Simulation summary

gaseous BMe(OMe) (name: methoxo(methyl)boron) was studied in ωB97M-V//ωB97X-D3(BJ), where its B 2p share of the extra electron's orbital in the relaxed anion equals 40 %, its B 2s share of the extra electron's orbital in the relaxed anion equals 26 %, its H 1s share of the extra electron's orbital in the relaxed anion equals 7 %, its O 2p share of the extra electron's orbital in the relaxed anion equals 4 %, its share of the extra electron's orbital in the relaxed anion that lies outside the free atoms' occupied shells equals 16 % and its root-mean-square radius of the extra electron's orbital in the relaxed anion equals 2.1 Å.
C solute atom in the Σ9 (221)/[1-10] symmetric tilt GB of face-centred cubic Rh (Γ = 1/0.87 atoms/nm²) was studied in PBEsol (remark: only its sign in r2SCAN was checked against measurements), where its Rice-Wang change in the work of separation per solute atom (negative if embrittling) (solute at its most stable site on either fracture surface) equals -0.28 eV.
Within r2SCAN+rVV10, the WSSe/WSe₂ bilayer (AbA CaC stacking, top layer ordered S-W-Se from the interface outward) (stacking written from the bottom layer up, anion sites capitalized, lattice mismatch fully accommodated by strain) (remark: not checked against measurements) is found to have an energy relative to AbA BcB stacking of 5.64 meV per unit cell, an interlayer spacing between the facing atomic planes of 3.205 Å, an electrostatic potential step (vacuum above minus below) of 697.6 mV, an interlayer shear mode of rigid layers of 14.0 cm-1, an interlayer breathing mode of rigid layers of 25.9 cm-1 and an electron transfer from the lower layer to the upper of 0.36 ×10¹² cm⁻².
a free-standing HfO₂ slab (parent phase: tetragonal P42/nmc, orientation: (110), cation layers: 8) (reference cell for hkl: 3.6 × 3.6 × 5.2 Å, adsorbate loading per face: 2 H₂O per 26 Å²) was studied in one-shot HSE06 on r2SCAN+rVV10 orbitals and geometries (remark: not checked against measurements; it may have no barrier to the lower form; only metastable), where its energy relative to the bulk monoclinic (P21/c) phase and free H2O at 0 K equals 127.6 meV per cation.
the aqueous conversion of [Y(C2H3O2)(H2O)6]²⁺ (dodecahedral, singlet, ligand bound by 2 carboxyl O) to [Y(C2H3O2)(H2O)7]²⁺ (square antiprismatic, singlet, ligand bound by 1 carboxyl O) (balanced by liquid water; ligand, in any protonation state: acetate) was studied in r2SCAN-D4/SMD//B3LYP-D4 with no outer waters (remark: not checked against measurements), where its standard Gibbs energy change at 25 °C equals 1.8 kJ/mol.
Atomic chlorine adsorbed on the (111) surface of metallic silver [No. 225] (surface: vicinal (557) (no reconstruction), step: type A (close-packed, square microfacet), terrace width: 14.1 Å, coverage: 1 Cl per 8.6 Å of step, site: terrace-center hcp, coordination: 3 terrace Ag) was studied in r2SCAN+rVV10 on rescaled PBEsol geometries (remark: not checked against measurements), where its energy relative to its best terrace site equals 0.03 eV.
Within rev-vdW-DF2, NH₂ on Ru(10-11) is found to have a net Bader charge on the adsorbate of -0.31 e, a work function change on adsorption (one adsorbate per 0.93 nm²) of -0.46 eV and a highest harmonic wavenumber of the adsorbate of 3446 cm-1.
The reaction O-H* + SiMe3(NEt2) → O-SiMe3* + HNEt2 (first ligand exchange) on α-cristobalite SiO2(101) with 4.9 single silanols per nm² (1.63 nm² cell) was studied in ωB97M-V//r2SCAN+rVV10 with a CCSD(T) cluster correction (remark: r2SCAN+rVV10 missed its lab check on barriers; the saddle covers only part of the step), where its activation barrier (from the adsorbed state) equals 0.56 eV, its transition-state energy (relative to the separated reactants) equals -0.43 eV, its reverse barrier (from the adsorbed products) equals 1.06 eV and its overall barrier (largest rise from any state to a later one, desorption included) equals 0.56 eV.
Within LDA, wurtzite GaN with Gd on 16.7% of the cation sites ((0001) film at +2% biaxial strain, one quasi-random Ga40Gd8N48 cell, uniform polarization reversal through the layered hexagonal structure) (remark: not checked against measurements) is found to have a switching barrier of 367.0 meV per formula unit and an energy of the reversed state relative to the start, with the dopants left in place of 2.2 meV per formula unit.
gaseous Ti(NH3)⁺ (quartet, cation of: amminetitanium) was studied in ωB97X-D3(BJ), where its Hirshfeld charge on the Ti atom equals 0.65 e, its Hirshfeld charge on the ammine ligand equals 0.35 e, its Hirshfeld spin population on the Ti atom equals 2.94 and its Hirshfeld spin population on the ammine ligand equals 0.06.
Within ωB97M-V//ωB97X-D3(BJ), gaseous GeFI (name: fluoroiodogermylene) (remark: not checked against measurements; probably a little low, as the bonds to iodine come out too short) is found to have a vertical electron affinity of 1.14 eV and an anion vertical detachment energy of 1.54 eV.
An O atom (bonded to 3 In and 1 Zn; 2.93 Å from the defect) at an O vacancy (charge 0; the missing O was bonded to 3 In and 1 Ga; nearest metals In at 1.3 Å, Ga at 2.0 Å, In at 2.4 Å, In at 2.5 Å and Zn at 3.1 Å) in In-Ga-Zn oxide (amorphous, 1:2:1 metal atomic ratio) was studied in r2SCAN (remark: not checked against measurements; a learned potential made the glass; with the core hole its sign may differ), where its initial-state O 1s binding-energy shift (relative to its element's mean in the defect-free film) equals 0.21 eV and its initial-state O 1s binding-energy shift (relative to the same atom without the defect) equals -0.05 eV.
Within r2SCAN+rVV10, the reaction Mo(NtBu)2(NMe2)* + H2 → MoH(NtBu)(NHtBu)(NMe2)* on amorphous Si3N4 with 4.3 NH2 and 4.3 NH per nm², carrying the product of N-H* + Mo(NtBu)2(NMe2)2 → N-Mo(NtBu)2(NMe2)* + HNMe2 (2.33 nm² surface unit cell) (remark: one patch of a glass that a learned potential made; the slab has a lower form) is found to have a H-N distance at the transition state (a bond that the reaction forms) of 1.31 Å, a Mo-H distance at the transition state (a bond that the reaction forms) of 2.07 Å, a H-H distance at the transition state (a bond that the reaction breaks) of 1.07 Å and a lower bound on the transition state's imaginary frequency of 1403 cm-1.
monoclinic (P21/c) HfO2 with Ta on 12.5% of the cation sites and compensating vacancies on 3.12% of the cation sites (stress-free, one quasi-random Hf27Ta4O64 cell) was studied in HSE06 (remark: not checked against measurements), where its shortest edge of the pseudocubic cell equals 5.112 Å, its middle edge of the pseudocubic cell equals 5.162 Å and its longest edge of the pseudocubic cell equals 5.283 Å.
Within HSE06 (partly with r2SCAN force constants) + T-matrix and Boltzmann transport, an antimony-on-indium substitution in zinc blende indium monophosphide (neutral defects, 1 × 10²⁰ cm⁻³, 300 K, RTA) (remark: the same calculation in r2SCAN missed its lab check; from a small supercell, whose images affect the defect strongly; the force constants are rough) is found to have a phonon frequency (below which 50% of the heat is carried) of 2.2 THz and a phonon mean free path (below which 50% of the heat is carried) of 170 nm.
An In atom (bonded to 6 O at 2.18 to 2.28 Å) in In-Zn-O in the amorphous phase (In:Zn at. ratio 1:1) (pristine structure from quench run 2) was studied in LAK on r2SCAN geometries (remark: such values missed their lab check, which had only other elements; a learned potential made the glass), where its quadrupole coupling C_Q of ¹¹⁵In equals 169 MHz.